{"formula": "LaCu2InO4", "sg": "P-3m1", "case": "ε_biax = +3% in the (0001) plane", "xc": "SevenNet-0 (machine-learned potential)", "remark": "without LO-TO splitting", "highest phonon wavenumber at q = 0 (without LO–TO splitting) [1/cm]": 730}
{"formula": "Ti2W2Ru", "sg": "I4/mmm", "xc": "SCAN", "remark": "doubtful: it includes the strain energy of another functional's geometry", "E_f [eV per atom]": -0.44}